Computed values

GFN1-xTB (tight binding) predicts that Ga3Al5As8 [P3m1] has a volume per atom of 22.5 Å³/atom. LDA predicts that PbSiC<sub>2</sub> [Pmm2] (external pressure of 1.5 GPa) has a volume per atom of 14.5 Å³/atom.